Formula, Symmetry, Case, Functional, Remark, Result
trigonal CaP2Zn2, "P-3m1, no. 164", -, r2SCAN's bands fitted to HSE06's (with spin-orbit coupling), -, "band gap of the bands used, in HSE06 with spin-orbit coupling 1.53 eV"
tetragonal BeCdGe2P4, "I-4, no. 82", -, r2SCAN+rVV10, -, energy of formation -0.21 eV per atom
Sc3Se2S2, C2/m, (201) surface, r²SCAN, -, surface energy 0.57 J/m²
rhombohedral NaSbTe2, "R-3m, no. 166", -, "r2SCAN+rVV10, at 300 K with vibrations", -, volume at 300 K with vibrations by r2SCAN 31.68 Å³ per atom
Sr3CaN2Cl2, Cm, -, r²SCAN, without LO-TO splitting, top optical phonon 438 cm⁻¹
β-NaFeO2-type magnesium silicon nitride, -, -, "the Bethe-Salpeter equation (on r2SCAN's bands, from G0W0's gap)", -, calculated photon energy of the first bright exciton (counted from G0W0's gap) 6.54 eV
LaY3Se6, P21/m, -, r2SCAN+rVV10, -, volume 26.9 Å³ per atom
triclinic LaO20Zr9, "P1, no. 1", -, r²SCAN, -, volume 11.9 Å³ per atom